DFT results

Gd2Ir7 (space group R-3m)
functional: r²SCAN
max. atomic moment: 7.05 μ_B
saturation magnetization: 1.02 T
absolute spin polarisation at the Fermi level: 2 %
energetic preference for ferromagnetism over the lowest-lying alternative ordering: 2 meV per magnetic atom

Ba11Gd4O17 (space group P-1)
functional: r²SCAN
max. atomic moment: 6.86 μ_B
saturation magnetization: 0.00 T
energetic preference for ferromagnetism over the lowest-lying alternative ordering: -2 meV per magnetic atom

Ni2P2O7 (space group P-31m)
functional: r2SCAN+U
max. atomic moment: 1.73 μ_B
saturation magnetization: 0.00 T
energetic preference for ferromagnetism over the lowest-lying alternative ordering: -8 meV per magnetic atom

Co8Si (space group I4/mmm)
functional: r²SCAN
max. atomic moment: 1.86 μ_B
saturation magnetization: 1.66 T
absolute spin polarisation at the Fermi level: 53 %
energetic preference for ferromagnetism over the lowest-lying alternative ordering: 131 meV per magnetic atom

LiCa$_{2}$CoN$_{2}$ (space group Pmmm)
functional: r²SCAN
max. atomic moment: 1.37 μ_B
saturation magnetization: 0.00 T
energetic preference for ferromagnetism over the lowest-lying alternative ordering: -428 meV per magnetic atom

Co$_{2}$NbGa (space group Fm-3m)
functional: r2SCAN+rVV10
max. atomic moment: 1.17 μ_B
saturation magnetization: 0.45 T
absolute spin polarisation at the Fermi level: 100 %
energetic preference for ferromagnetism over the lowest-lying alternative ordering: 125 meV per magnetic atom
experimental value: saturation moment per atom 0.347 μB (at 4.2 or 5 K)

Ba$_{2}$VMoO$_{6}$ (space group I4/mmm)
functional: r2SCAN+U
max. atomic moment: 1.43 μ_B
saturation magnetization: 0.00 T
energetic preference for ferromagnetism over the lowest-lying alternative ordering: -19 meV per magnetic atom

Co$_{9}$Cl (space group I4/mmm)
functional: GGA-PBE
max. atomic moment: 1.82 μ_B
saturation magnetization: 1.35 T
absolute spin polarisation at the Fermi level: 71 %
energetic preference for ferromagnetism over the lowest-lying alternative ordering: 66 meV per magnetic atom